DFT results

With DFT-HSE06, we obtain for P on C's site next to interstitial H in 4H-SiC (P63mc) (4H polytype, charge +1, spin 1/2, on the hexagonal site of C, about Cs symmetry, nucleus: C with 4 Si at 1.85 to 1.89 Å, 3.69 Å from the atom with the most spin) (remark: this charge is never the stable one) a smallest-magnitude principal value of the ¹³C hyperfine tensor of 24.9 MHz, a middle principal component of the carbon-13 HFC tensor (ordered by magnitude) of 25.1 MHz, an A(¹³C) principal value (largest in magnitude) of 34.6 MHz and a core-polarization contribution to the ¹³C isotropic hyperfine coupling constant of -2.90 MHz.